Simulation summary

Crystal  Space group  System  measured  Functional  Remark  Result
TaNbTe8  P422  -  -  DFT-PBEsol  doubtful: the k-mesh, or the interpolation on it, may be too coarse  maximum phonon frequency at Γ (simulation cell) 221.0 cm^-1
Sc4Se2TeS3  -  two-dimensional (2D) nanosheet  -  DFT-PBEsol  -  formation energy per atom -1.68 eV per atom
OI-hafnium oxide (001) surface  -  10.1 Å thick layer  -  DFT-PBEsol  -  nearest-neighbor distance averaged over all atoms 2.029 Å; film thickness (nucleus to nucleus) 9.266 Å; minimum nearest-neighbour distance 1.942 Å
NiFe (11-20) surface  P-6m2  6.2 Å thick layer  -  DFT-r2SCAN  doubtful: it includes the strain energy of another functional's geometry  surface energy per unit area 2.19 J m-2
RbSO2F  P21/m  H substituting for O, 25% H  -  DFT-HSE06  doubtful  calculated width of the largest electronic gap close to EF 1.813 eV; total spin magnetic moment of the cell 0.333 μB; maximum local spin moment 0.080 μB
In6Al  -  film with its surfaces parallel to the (100) planes, ca. 12 Å thick, outermost indium exchanged for tin  -  DFT-PBE  -  work function φ 3.96 eV
BN  F-43m  (110) surface, 9.0 Å film  bulk BN (cubic, F-43m): band gap 6.4 eV  DFT-PBE  -  calculated band-gap energy 2.34 eV
stannite copper cadmium tin selenide  -  gallium substitutional on tin, 1-in-4 replacement  -  SevenNet-l3i5 (machine-learned potential)  -  substitutional energy -0.44 eV